When the reaction O-H* + Ru(EtCp)2 → O-Ru(EtCp)* + EtCpH (Ru(EtCp)2 = bis(ethylcyclopentadienyl)ruthenium) at a full inhibitor layer of pyridine (bound by pyridine → pyridine*; 1.9 per nm²), less one molecule per cell, on disordered RuO2 layer on Ru(0001), with 3.8 OH per nm² (a model of ruthenium's native oxide) (1.57 nm² cell, gas at 10 Pa) is calculated with transition-state theory on optB88-vdW//r2SCAN+rVV10 (remark: not checked against measurements; its electronic state is in doubt; one patch of a glass that a learned potential made; with estimated vibrations), the log10 of the net turnover frequency in s⁻¹ at 150 °C, neglecting competing reactions is -11.6, the log10 of the net turnover frequency in s⁻¹ at 250 °C, neglecting competing reactions is -5.9 and the log10 of the net turnover frequency in s⁻¹ at 350 °C, neglecting competing reactions is -3.6.
When the reaction Ru(cymene)(chd·H)* + H2 → RuH(cymene)* + chd·H2 on amorphous SiO₂ with 4.1 OH/nm² after O-H* + Ru(cymene)(chd) → O-Ru(cymene)(chd·H)* (1.45 nm² slab cell, gas phase at 10 Pa) is calculated with transition-state theory on optB88-vdW//r2SCAN+rVV10 (remark: not checked against measurements; a higher saddle may lie on the way; a lower path may exist; a structure isn't fully relaxed; one patch of a glass that a learned potential made; the precursor's own reaction is doubtful; the slab has a lower form; with estimated vibrations), the log10 of the net turnover frequency in s⁻¹ at 150 °C, neglecting competing reactions is -12.6, the log10 of the net turnover frequency in s⁻¹ at 250 °C, neglecting competing reactions is -9.7, the log10 of the net turnover frequency in s⁻¹ at 350 °C, neglecting competing reactions is -7.7 and the log10 of the net turnover frequency in s⁻¹ at 450 °C, neglecting competing reactions is -6.2.
We ran transition-state theory on HSE06-D3(BJ)//r2SCAN+rVV10 on the reaction O-H* + MoCl5 → O-MoCl4* + HCl at a full inhibitor layer of ethanol (bound by EtOH + OH* → C2H5O* + H2O; 4.7 per nm²), less one molecule per cell, on a-Ta₂O₅ (4.7 OH/nm²) (1.27 nm² slab cell, gas phase at 10 Pa) (remark: not checked against measurements; a surface atom is drawn up, over an unknown barrier; from a constrained structure, not a true saddle; one patch of a glass that a learned potential made; the inhibitors move aside, over an unknown barrier; the slab has a lower form; the top may be a constrained point on the way into the layer; with estimated vibrations) and found that its log10 of the net turnover frequency in s⁻¹ at 250 °C, neglecting competing reactions is 2.9, its log10 of the net turnover frequency in s⁻¹ at 400 °C, neglecting competing reactions is 2.5 and its log10 of the net turnover frequency in s⁻¹ at 550 °C, neglecting competing reactions is 2.2.
We ran transition-state theory on rev-vdW-DF2//r2SCAN+rVV10 on the reaction AlMe2(OiPr) → AlMe(OiPr)* + Me* (AlMe2(OiPr) = isopropoxodimethylaluminium) at a full inhibitor layer of aniline (bound by aniline → C6H6N* + ½ H2; 2.7 per nm²) on pristine W(110) (1.48 nm² slab cell, gas phase at 10 Pa) (remark: not checked against measurements; an unconfirmed saddle; the inhibitors move aside, over an unknown barrier; the product can fall back, so it assumes a further step that takes 1 s; the top may be a constrained point on the way into the layer; with estimated vibrations) and found that its log10 of the net turnover frequency in s⁻¹ at 150 °C, neglecting competing reactions is -12.1, its log10 of the net turnover frequency in s⁻¹ at 250 °C, neglecting competing reactions is -12.8 and its log10 of the net turnover frequency in s⁻¹ at 350 °C, neglecting competing reactions is -13.3.
When the reaction Ru(PhEt)* + H2 → RuH(PhEt·H)* on amorphous Si3N4 with 4.3 NH2 and 4.3 NH per nm², carrying the product of Ru(PhEt)(Et-chd) → Ru(PhEt)* + Et-chd (1.16 nm² slab cell, gas phase at 10 Pa) is calculated with transition-state theory on rev-vdW-DF2//r2SCAN+rVV10 (remark: not checked against measurements; a lower path may exist; a spin crossing wasn't calculated; includes a rearrangement of the surface; its edge-sharing tetrahedra may be unusually reactive; its electronic state is in doubt; one patch of a glass that a learned potential made; the path runs on past a lower product; the precursor's own reaction is doubtful; the product can fall back, so it assumes a further step that takes 1 s; the reference surface relaxed to a lower form; the slab has a lower form; the surface rearranged as it relaxed), the log10 of the net turnover frequency in s⁻¹ at 150 °C, neglecting competing reactions is -8.3, the log10 of the net turnover frequency in s⁻¹ at 250 °C, neglecting competing reactions is -6.7, the log10 of the net turnover frequency in s⁻¹ at 350 °C, neglecting competing reactions is -5.6 and the log10 of the net turnover frequency in s⁻¹ at 450 °C, neglecting competing reactions is -5.3.
We ran transition-state theory on rev-vdW-DF2//r2SCAN+rVV10 on the reaction Ru(tmm)(CO)3 → Ru(tmm)(CO)2* + CO (Ru(tmm)(CO)3 = tricarbonyl(trimethylenemethane)ruthenium) on Si₀.₅Ge₀.₅(100) surface in which each Si–Ge dimer has OH on Si and H on Ge, with the OH alternating between the two sides of the row (1.22 nm² slab cell, gas phase at 10 Pa) (remark: this method missed its lab check on sticking probabilities; one random arrangement of the alloy; with estimated vibrations) and found that its log10 of the net turnover frequency in s⁻¹ at 150 °C, neglecting competing reactions is -15.0, its log10 of the net turnover frequency in s⁻¹ at 250 °C, neglecting competing reactions is -12.5, its log10 of the net turnover frequency in s⁻¹ at 350 °C, neglecting competing reactions is -10.7 and its log10 of the net turnover frequency in s⁻¹ at 450 °C, neglecting competing reactions is -9.4.
When the reaction [C3H7O]* + HfCl4 → Cl* + [C3H7O]HfCl3 at a full inhibitor layer of isopropanol (bound by iPrOH + OH* → C3H7O* + H2O; 5.0 per nm²) on amorphous HfO2 with 6.7 OH per nm² (1.19 nm² cell, gas at 10 Pa) is calculated with transition-state theory on optB88-vdW//r2SCAN+rVV10 (remark: not checked against measurements; from a constrained structure, not a true saddle; one patch of a glass that a learned potential made; other bonds change too; the top may be a constrained point on the way into the layer; with estimated vibrations), the log10 of the net turnover frequency in s⁻¹ at 150 °C, neglecting competing reactions is -7.1, the log10 of the net turnover frequency in s⁻¹ at 250 °C, neglecting competing reactions is -6.0 and the log10 of the net turnover frequency in s⁻¹ at 350 °C, neglecting competing reactions is -5.2.
We ran transition-state theory on optB88-vdW//r2SCAN+rVV10 on the reaction Ru(PhEt)(Et-chd) → Ru(PhEt)* + Et-chd* (Ru(PhEt)(Et-chd) = (1-ethyl-1,4-cyclohexadiene)(ethylbenzene)ruthenium) at a full inhibitor layer of trimethoxy(propyl)silane (bound by Si(nPr)(OMe)3 → SiC5H13O2* + CH3O*; 1.7 per nm²), less one molecule per cell, on bare TiN(100) slab (1.78 nm² slab cell, gas phase at 10 Pa) (remark: not checked against measurements; a by-product's leaving isn't counted; from a constrained structure, not a true saddle; the top may be a constrained point on the way into the layer; with estimated vibrations) and found that its log10 of the net turnover frequency in s⁻¹ at 150 °C, neglecting competing reactions is -0.1, its log10 of the net turnover frequency in s⁻¹ at 250 °C, neglecting competing reactions is -0.2 and its log10 of the net turnover frequency in s⁻¹ at 350 °C, neglecting competing reactions is -0.3.
When the reaction Al(iBu)3 → C12H26Al* + H* (by C-H scission; Al(iBu)3 = triisobutylaluminium) at a full inhibitor layer of aniline (bound by aniline → C6H6N* + ½ H2; 1.9 per nm²) on pristine Ru(0001) (1.57 nm² slab cell, gas phase at 10 Pa) is calculated with transition-state theory on optB88-vdW//r2SCAN+rVV10 (remark: not checked against measurements; assumes that the H is carried off; with estimated vibrations), the log10 of the net turnover frequency in s⁻¹ at 150 °C, neglecting competing reactions is -3.2, the log10 of the net turnover frequency in s⁻¹ at 250 °C, neglecting competing reactions is -0.1 and the log10 of the net turnover frequency in s⁻¹ at 350 °C, neglecting competing reactions is 2.0.
When the reaction Ru(C6H6)(chd·H)* + H2 → RuH(C6H6)* + chd·H2 on amorphous Al2O3 with 7.2 OH per nm², carrying the product of O-H* + Ru(C6H6)(chd) → O-Ru(C6H6)(chd·H)* (1.11 nm² cell, gas at 10 Pa) is calculated with transition-state theory on HSE06-D3(BJ)//r2SCAN+rVV10 (remark: not checked against measurements; a higher saddle may lie on the way; a lower path may exist; one patch of a glass that a learned potential made; the slab has a lower form), the log10 of the net turnover frequency in s⁻¹ at 150 °C, neglecting competing reactions is -7.6, the log10 of the net turnover frequency in s⁻¹ at 250 °C, neglecting competing reactions is -4.6, the log10 of the net turnover frequency in s⁻¹ at 350 °C, neglecting competing reactions is -2.8 and the log10 of the net turnover frequency in s⁻¹ at 450 °C, neglecting competing reactions is -1.7.
We ran transition-state theory on rev-vdW-DF2//r2SCAN+rVV10 on the reaction MoF6 → MoF4* + F* + F* at a full inhibitor layer of (dimethylamino)trimethylsilane (bound by SiMe3(NMe2) → SiC5H14N* + ½ H2; 2.0 per nm²) on pristine Mo(110) (1.54 nm² slab cell, gas phase at 10 Pa) (remark: not checked against measurements; other bonds change too; the inhibitors move aside, over an unknown barrier; with estimated vibrations) and found that its log10 of the net turnover frequency in s⁻¹ at 250 °C, neglecting competing reactions is 4.2, its log10 of the net turnover frequency in s⁻¹ at 400 °C, neglecting competing reactions is 4.1 and its log10 of the net turnover frequency in s⁻¹ at 550 °C, neglecting competing reactions is 4.1.
When the reaction Ru(tmm)(CO)3 → Ru(tmm)(CO)2* + CO* (Ru(tmm)(CO)3 = tricarbonyl(trimethylenemethane)ruthenium) at a full inhibitor layer of butanoic acid (bound by nPrCOOH → C4H7O2* + ½ H2; 6.1 per nm²) on pristine Cu(111) (1.48 nm² slab cell, gas phase at 10 Pa) is calculated with transition-state theory on optB88-vdW//r2SCAN+rVV10 (remark: not checked against measurements; a higher saddle may lie on the way; a product has no bond to the surface, and might desorb; a surface atom is drawn up, over an unknown barrier; an unconfirmed saddle; the inhibitors move aside, over an unknown barrier; the product can fall back, so it assumes a further step that takes 1 s; with estimated vibrations), the log10 of the net turnover frequency in s⁻¹ at 150 °C, neglecting competing reactions is -37.4, the log10 of the net turnover frequency in s⁻¹ at 250 °C, neglecting competing reactions is -32.8 and the log10 of the net turnover frequency in s⁻¹ at 350 °C, neglecting competing reactions is -29.6.
We ran transition-state theory on r2SCAN+rVV10 on the reaction Ru(EtCp)2 → C14H17Ru* + H* (by C-H scission; Ru(EtCp)2 = bis(ethylcyclopentadienyl)ruthenium) at a full inhibitor layer of (dimethylamino)trimethylsilane (bound by SiMe3(NMe2) → SiC5H14N* + ½ H2; 2.0 per nm²) on pristine Rh(111) (0.99 nm² slab cell, gas phase at 10 Pa) (remark: not checked against measurements; assumes that the H is carried off; crowded by its periodic images; r2SCAN+rVV10's magnetism here may be an artefact; with estimated vibrations) and found that its log10 of the net turnover frequency in s⁻¹ at 150 °C, neglecting competing reactions is 0.4, its log10 of the net turnover frequency in s⁻¹ at 250 °C, neglecting competing reactions is 0.1 and its log10 of the net turnover frequency in s⁻¹ at 350 °C, neglecting competing reactions is -0.1.
When the reaction Ru(tmm)(CO)3 → Ru(tmm)(CO)2* + CO (Ru(tmm)(CO)3 = tricarbonyl(trimethylenemethane)ruthenium) at a full inhibitor layer of ethanol (bound by EtOH + OH* → C2H5O* + H2O; 4.5 per nm²) on hydroxylated m-ZrO₂(-111) with 4.5 bridging OH/nm² (1.33 nm² slab cell, gas phase at 10 Pa) is calculated with transition-state theory on ωB97M-V//r2SCAN+rVV10 (remark: not checked against measurements; a higher saddle may lie on the way; from a constrained structure, not a true saddle; other bonds change too; the constraint may raise the top; with estimated vibrations), the log10 of the net turnover frequency in s⁻¹ at 150 °C, neglecting competing reactions is -31.5, the log10 of the net turnover frequency in s⁻¹ at 250 °C, neglecting competing reactions is -25.7 and the log10 of the net turnover frequency in s⁻¹ at 350 °C, neglecting competing reactions is -21.6.
When the reaction Mo(PhEt)* + H2 → MoH(PhEt·H)* on AlN(0001), with NH2 on three in four of the top Al atoms and NH3 on the rest, carrying the product of Mo(PhEt)2 → Mo(PhEt)* + PhEt (1.00 nm² cell, gas at 10 Pa) is calculated with transition-state theory on rev-vdW-DF2//r2SCAN+rVV10 (remark: not checked against measurements; a higher saddle may lie on the way; a lower path may exist; its electronic state is in doubt; the adsorbed and transition states count from slightly different forms of the surface; the path runs on past a lower product; the polar slab has an unscreened field; the precursor's own reaction is doubtful; the product can fall back, so it assumes a further step that takes 1 s; the reference surface relaxed to a lower form; with estimated vibrations), the log10 of the net turnover frequency in s⁻¹ at 150 °C, neglecting competing reactions is -18.7, the log10 of the net turnover frequency in s⁻¹ at 250 °C, neglecting competing reactions is -17.1, the log10 of the net turnover frequency in s⁻¹ at 350 °C, neglecting competing reactions is -16.0 and the log10 of the net turnover frequency in s⁻¹ at 450 °C, neglecting competing reactions is -15.2.
We ran transition-state theory on rev-vdW-DF2//r2SCAN+rVV10 on the reaction Si-H* + Ru(acac)2(CO)2 → Si-Ru(acac)(CO)2* + Hacac (Ru(acac)2(CO)2 = bis(acetylacetonato)dicarbonylruthenium) on Si(100)-(2×1):H with one H per dimer atom (2.36 nm² slab cell, gas phase at 10 Pa) (remark: this method missed its lab check on sticking probabilities; the saddle may be that of another motion) and found that its log10 of the net turnover frequency in s⁻¹ at 150 °C, neglecting competing reactions is -13.7, its log10 of the net turnover frequency in s⁻¹ at 250 °C, neglecting competing reactions is -11.5, its log10 of the net turnover frequency in s⁻¹ at 350 °C, neglecting competing reactions is -9.9 and its log10 of the net turnover frequency in s⁻¹ at 450 °C, neglecting competing reactions is -8.8.